According to r²SCAN+rVV10, the reaction O-[C2H5]* + MoO2Cl2 → O-MoO2Cl* + [C2H5]Cl at a full inhibitor layer of iodoethane (bound by EtI + H* → C2H5* + HI; 4.5 per nm²) on a-Al2O3 with an OH site density of 7.2 sites/nm² (1.11 nm² cell) (remark: not checked against measurements; from a constrained structure, not a true saddle; one patch of a glass that a learned potential made; the slab has a lower form) has a transition-state energy (relative to the separated reactants) of 0.52 eV and an activation barrier (from the adsorbed state) of 1.52 eV. At the LAK with a full core hole on r²SCAN geometries level, an O atom (neighbours Zn at 1.96 Å (which has 4 O), In at 2.04 Å (5 O), In at 2.15 Å (5 O), In at 2.41 Å (6 O)) in a-InGaZnO (In:Ga:Zn = 5:1:3) (defect-free, quenched sample 4, 1 eV broadening, energy scale calibrated to ZnO's measured peak) (remark: such values missed their lab check; a learned potential made the glass) shows an onset of the O K-edge absorption (where the cross-section reaches 0.25 Mb) of 531.08 eV, a centroid of the O K-edge absorption (over 528 to 548 eV) of 538.26 eV, a peak energy of the O K-edge absorption (1st of 2 peaks) of 534.1 eV and a peak energy of the O K-edge absorption (2nd of 2 peaks) of 539.8 eV. According to PBEsol ΔSCF on r²SCAN+rVV10 geometries, a surface Ga atom (bonded to 4 O, and to Cl of the adsorbate; 2.0 Å below the adsorbate-free surface's top heavy atom) beside reacted SiCl4 (split into Cl3Si (on O) and Cl (on Ga)) on InGaZnO4 (amorphous, 6.9 surface OH per nm²) (coverage 0.86 per nm²) (remark: its lab check passed, but had no case like this; one small patch, and a learned potential made the glass; the surface is metastable, as it has a lower form; other products may be lower) has a core-level Ga 2p3/2 binding-energy shift (relative to the substrate's own line) of 0.27 eV. At the r²SCAN-D4/SMD//B3LYP-D4 with 12 explicit outer waters level, the loss of H⁺ from the neutral complex [Ge(C3H3O4)(OH)3(H2O)] to give [Ge(C3H2O4)(OH)3(H2O)]⁻ in water (ligand, in any protonation state: malonate) (remark: the same calculation in ωB97M-V/SMD missed its lab check; the method's mean absolute error on like measurements is 2.6 log units) shows a pKa at 25 °C of 0.3. At the LAK on r²SCAN+rVV10 geometries level, niobium-doped 2H-WSe2 (P63/mmc) at a doping concentration of 2.0×10²¹ cm⁻³ (12.5% of W sites) (bulk layered crystal, periodic array of neutral dopants, at the undoped r2SCAN+rVV10 lattice, no spin-orbit coupling) (remark: not checked against measurements) shows an energy of the conduction valley at 0.25 of the way from K to H relative to the band edge (undoped host) of 0.263 eV, a change on doping in the energy of the conduction valley at 0.25 of the way from K to H relative to the band edge of 0.058 eV, a depth of the valence valley at K below the valence band edge (undoped host) of 0.223 eV and a change on doping in the depth of the valence valley at K below the valence band edge of 0.058 eV. At the HISS level, Ag(Hf) in monoclinic HfO2 [P2_1/c] (net spin 1 μB at charge -2 and 0 μB at charge -3) (remark: the host also self-traps holes; such values missed their lab check) shows a vertical emission energy if radiative (hole capture at charge -3) of 2.32 eV and a vertical photoionization energy (hole release from charge -2) of 4.93 eV. According to RPBE//r²SCAN+rVV10, the etch step (*O)3SiF + HCl(g) → (*O)2SiClF + *OH (HCl breaking the Si-O back bond) on amorphous SiO2 with a surface OH concentration of 4.1 × 10¹⁴ cm⁻² (at a site where one Si atom starts bonded to F at 1.59, O at 1.60, O at 1.63, O at 1.63 Å, 1.45 nm² cell) (remark: r2SCAN+rVV10 missed its lab check on barriers; one patch of a glass that a learned potential made; one site of one small amorphous model; the reference surface relaxed to a lower form; the surface is metastable, as it has a lower form) has an activation barrier (from the adsorbed state) of 1.36 eV, a transition-state energy (relative to the separated reactants) of 1.34 eV and a reverse barrier of 1.39 eV. According to r²SCAN+rVV10//rev-vdW-DF2, the sublimation Ga2(C5H10N)2H4(s) → Ga2(C5H10N)2H4(g) (C5H10N has SMILES C1CC[N-]CC1) (molecular crystal, space group P21/c, 2 formula units per primitive cell) (remark: the same calculation in rev-vdW-DF2 missed its lab check on differences between like compounds) has a static sublimation energy (no vibrations) of 104.5 kJ/mol and a sublimation enthalpy at 298 K of 100.0 kJ/mol. At the DFT (PBEsol) level, C1 (CaF2-type) CoSi2 with Co substituted on Si sites at the Σ11 (113)[1-10] symmetric tilt grain boundary (one antisite atom per 0.94 nm²) (remark: not checked against measurements; the fracture surfaces are metastable) shows a Rice-Wang change in the work of separation per antisite atom (negative if embrittling) (antisite atom at its most stable site on either fracture surface) of -0.54 eV. At the r²SCAN+rVV10 level, Mg-doped wurtzite ZnO with Mg on 75% of cation sites (stress-free, one quasi-random Mg36Zn12O48 cell) shows a mean Bader charge of Mg of 1.73 e, a mean Bader charge of Zn of 1.26 e and a mean Bader charge of O of -1.61 e. At the optB88-vdW//rev-vdW-DF2 level, Al(iPr-amd)(CH3)2 adsorbed on Al-terminated θ-CuAl2(001) (iPr-amd: N,N'-diisopropylacetamidinate) (remark: the same calculation in rev-vdW-DF2 missed its lab check on binding energies) shows a harmonic free energy of adsorption at 10 Pa (200 °C) of 0.58 eV, a harmonic free energy of adsorption at 10 Pa (300 °C) of 0.95 eV and a harmonic free energy of adsorption at 10 Pa (400 °C) of 1.31 eV. At the optB88-vdW//rev-vdW-DF2 level, SiH3SiH2* → SiH3* + SiH2* on Si-terminated IrSi(011) (lattice parameters b < a < c) (remark: not checked against measurements; an adsorbate has partly split) shows a reaction energy (each species adsorbed separately) of -0.67 eV. According to r²SCAN+rVV10, the reaction H2 → H* + H* on bare Ru(0001) (1.01 nm² cell) (remark: not checked against measurements) has a reaction energy (from the separated reactants to the adsorbed products) of -1.38 eV. At the DFT (PBEsol) level, the band of the symmetric Si-H stretch of SiH2 bonded to C and Si (one mode per cell) at the reacting site after the step SiH3CH3(g) → SiH2CH3* + H* (at an adatom and the nearest rest atom (bare Si and bare Si)) on clean Si(111)-2×2 with adatoms (1.5 nm² cell) (remark: the product may have lower forms) shows a harmonic wavenumber of 2109 cm-1. At the DFT-LDA level, an anti-aligned SnSe2 bilayer with a lateral offset midway between those of AbC AcB and AbC BaC stacking (at +4% biaxial strain, sites lettered from the bottom, anions in capitals) (remark: not checked against measurements) shows an energy relative to AbC AcB stacking of 46.51 meV per unit cell and an interlayer spacing between the facing atomic planes of 2.668 Å. At the RPBE//rev-vdW-DF2 level, CH3CH* → CH2CH* + H* on Mo(110) shows an activation barrier from the adsorbed reactant of 0.24 eV.